Simulation summary

With harmonic transition-state theory on optB88-vdW//rev-vdW-DF2, we obtain for the reaction C2H2* → CHC* + H* on Mo/N-terminated β-Mo2N(001) (remark: the same calculation in rev-vdW-DF2 missed its lab check on barriers) a log10 of the forward rate constant in s⁻¹ (200 °C) of 9.6, a log10 of the forward rate constant in s⁻¹ (300 °C) of 10.2, a log10 of the forward rate constant in s⁻¹ (400 °C) of 10.6, a log10 of the backward rate constant in s⁻¹ (300 °C, per site at unit coverages) of 8.3 and a log10 of the reaction probability per collision from the gas (300 °C) of 0.0.
Calculations on O replacing C in the Ti₃AlC(001) / a-HfO₂ / Ti₃AlC(001) stack (depth in electrode 2.0 Å (from interface 1), coordination 6 Ti, sheet density 7.2×10¹³ cm⁻²) with DFT (PBEsol) (remark: one site in one model; not checked against measurements) yield a formation energy at the electrode's Fermi level (against O2 molecules and graphite) of -3.38 eV.
Calculations on NH₃ on Rh(111) with 6.0 preadsorbed Cl atoms per nm² (slab area 1.01 × 10⁻¹⁴ cm² per cell) with r2SCAN+rVV10//rev-vdW-DF2 (remark: the same calculation in rev-vdW-DF2 missed its lab check on clean surfaces; the slab's lower magnetic state isn't used) yield an adsorption energy (negative if bound) of -1.53 eV and a change in adsorption energy from the clean surface (positive if weaker) of -0.28 eV.
Calculations on an added Al atom in a-Y₂Si₂O₇ (charge state +3, EF at midgap, averaged over the lowest-energy site of each cell) with r2SCAN+rVV10 on r2SCAN geometries (remark: not checked against measurements; a learned potential made the glass) yield a solution energy (against bulk Al) of -3.58 eV and a solution energy (against a free Al atom) of -7.32 eV.
With r2SCAN+rVV10, we obtain for Ir ad-cluster of 6 atoms on Cu(111) (lowest-energy isomer identified, without surface reaction) (remark: this method missed its lab check; a larger cell may hold a lower, longer shape) a binding energy per atom against isolated adatoms (positive if bound) of 1.80 eV, an energy per atom relative to the bulk metal of 1.59 eV, a binding energy per atom against free atoms (positive if bound) of 5.99 eV, an energy to split into adsorbed clusters of 4 and 2 atoms of 2.99 eV and an energy to split into adsorbed clusters of 3 and 3 atoms of 3.84 eV.
With r2SCAN on r2SCAN+rVV10 geometries, we obtain for a C atom (in C2H6In; bonded to 3 H and In; one of 2 alike) of reacted InMe3 (split into C2H6In (on N) and CH3 (on Si)) on amorphous Si3N4 with 4.3 NH2 and 4.3 NH per nm² (coverage 0.86 per nm²) (remark: one small patch, and a learned potential made the glass; the surface is metastable, as it has a lower form; other products may be lower) a Bader charge of C (ground state) of -0.36 e, a Bader charge of C (with the core hole, counting its charge) of -1.21 e, an adsorbate's gain of Bader electrons with the core hole (which overstates the charge transfer) of 0.18 and a range of the initial-state C 1s shifts over the like atoms (highest less lowest) of 0.10 eV.
Calculations on electron-impact dissociative attachment of CF₃CH₂CHF₂ gas forming CHF₂CHCF₃ and H⁻ (parent molecule: 1,1,1,3,3-pentafluoropropane) with r2SCAN-D4//ωB97X-D3(BJ) (remark: not checked against measurements) yield a thermochemical threshold energy at 0 K of 3.52 eV.
With rev-vdW-DF2, we obtain for BHCl2 adsorbed on Mo(321) (remark: some starts fell apart, so it may be short-lived) a shortest bond from adsorbate Cl to surface Mo of 2.51 Å, a shortest bond from adsorbate B to surface Mo of 2.33 Å, a shortest bond from adsorbate H to surface Mo of 2.00 Å, a longest Cl-B bond length within the adsorbate of 1.98 Å and a B-H bond length within the adsorbate of 1.27 Å.